{"compound": "trigonal Zn₈SnGe₇Te₈O₄₈", "space_group": "P312", "method": "r2SCANh", "calculated E_g^SOC [eV]": 3.72, "ρ_calc [g/cm³]": 6.28, "formation energy ΔE_cp relative to the most competing phases [meV/atom]": 21}
{"compound": "monoclinic Sn₁₆Sb(BF₄)₇F₂₈", "space_group": "Cm", "method": "HSE06", "calculated E_g^SOC [eV]": 4.62}
{"compound": "tetragonal BaCa₇Ti₈O₂₄", "space_group": "I4̄m2", "method": "HSE06", "calculated E_g^SOC [eV]": 3.75, "ρ_calc [g/cm³]": 4.34, "formation energy ΔE_cp relative to the most competing phases [meV/atom]": 27}
{"compound": "Zn8WTe7O32", "space_group": "C2", "method": "r2SCANh", "calculated E_g^SOC [eV]": 2.85, "ρ_calc [g/cm³]": 6.63, "formation energy ΔE_cp relative to the most competing phases [meV/atom]": 3}
{"compound": "Ba7CaW16O48(TeO3)8", "space_group": "Cm", "method": "HSE06", "calculated E_g^SOC [eV]": 4.12}
{"compound": "Sc16WMo7O48", "space_group": "Fmmm", "method": "r2SCANh", "calculated E_g^SOC [eV]": 2.95, "ρ_calc [g/cm³]": 4.66, "formation energy ΔE_cp relative to the most competing phases [meV/atom]": 53}
{"compound": "rhombohedral PbZn₁₅Ti₁₆O₄₈", "space_group": "R3", "method": "HSEsol", "calculated E_g^SOC [eV]": 2.99, "ρ_calc [g/cm³]": 5.59, "formation energy ΔE_cp relative to the most competing phases [meV/atom]": 61}
{"compound": "Ba24Pt3HfTi20O72", "space_group": "P3m1", "method": "HSE06", "calculated E_g^SOC [eV]": 3.36}